DFT results

LaIrPO (P4/nmm) was studied in DFT-r2SCAN (remark: metallic, and in good metals electrons carry most of the heat), where its bulk over shear modulus equals 1.93, its longitudinal sound speed equals 4.80 km/s, its transverse sound speed equals 2.66 km/s, its mean sound speed equals 2.96 km/s, its Debye temperature equals 341 K and its minimum lattice thermal conductivity equals 0.84 W/(m K).
C11H13N2O5PZn (P21) was studied in r2SCAN+rVV10, where its bulk over shear modulus equals 2.48, its longitudinal sound speed equals 3.97 km/s, its transverse sound speed equals 2.03 km/s, its mean sound speed equals 2.28 km/s, its Debye temperature equals 319 K and its minimum lattice thermal conductivity equals 0.99 W/(m K).
CaLa2TiO6 (P21/c) was studied in DFT-r2SCAN, where its bulk over shear modulus equals 2.15, its longitudinal sound speed equals 6.57 km/s, its transverse sound speed equals 3.52 km/s, its mean sound speed equals 3.93 km/s, its Debye temperature equals 490 K and its minimum lattice thermal conductivity equals 1.3 W/(m K).
Within r2SCAN+U, CuCr4O12 (C2) is found to have a bulk over shear modulus of 1.98, a longitudinal sound speed of 4.20 km/s, a transverse sound speed of 2.31 km/s, a mean sound speed of 2.57 km/s, a Debye temperature of 320 K and a minimum lattice thermal conductivity of 0.86 W/(m K).
Within DFT-r2SCAN, MgAg12In3 (P4/mmm) (remark: metallic, and in good metals electrons carry most of the heat) is found to have a bulk over shear modulus of 3.83, a longitudinal sound speed of 3.60 km/s, a transverse sound speed of 1.58 km/s, a mean sound speed of 1.79 km/s, a Debye temperature of 203 K and a minimum lattice thermal conductivity of 0.55 W/(m K).
Within r2SCAN+rVV10, C10H15LiO2S (P-1) is found to have a bulk over shear modulus of 2.72, a longitudinal sound speed of 3.47 km/s, a transverse sound speed of 1.72 km/s, a mean sound speed of 1.94 km/s, a Debye temperature of 277 K and a minimum lattice thermal conductivity of 0.89 W/(m K).
Within DFT-r2SCAN, CuInTi4Se8 (R3m) is found to have a bulk over shear modulus of 2.57, a longitudinal sound speed of 4.60 km/s, a transverse sound speed of 2.33 km/s, a mean sound speed of 2.61 km/s, a Debye temperature of 276 K and a minimum lattice thermal conductivity of 0.65 W/(m K).
Within DFT-r2SCAN, La6RuRh2Pd (R3) (remark: metallic, and in good metals electrons carry most of the heat) is found to have a bulk over shear modulus of 2.97, a longitudinal sound speed of 3.12 km/s, a transverse sound speed of 1.50 km/s, a mean sound speed of 1.69 km/s, a Debye temperature of 162 K and a minimum lattice thermal conductivity of 0.35 W/(m K).